Calculated properties

With PBE+D3(BJ), we obtain for Bi2Sb2Se3Te3 (No. 8) a mean interlayer d-spacing of 9.735 angstrom. With DFT-PBEsol, we obtain for the Pd3PtTe4(10-10) surface (No. 164) (t_film = 10.8 Å) a nearest-neighbor distance averaged over all atoms of 2.729 angstrom, an extent of the slab's atomic coordinates along the surface normal of 9.390 angstrom and a smallest interatomic separation of 2.708 angstrom. With AM05, we obtain for neutral Ti on the Si site (site 3 of 4) in ordered Hf0.5Ti0.5Si2 (No. 38) (supercell size: 30 atoms, reference: pure elements) (remark: doubtful: it includes the strain energy of another functional's geometry) an E_form of 1.35 eV. With DFT-PBEsol, we obtain for CrFeAs (P4/nmm) (remark: doubtful) a magnetic moment per atom of 0.32 Bohr magnetons per atom.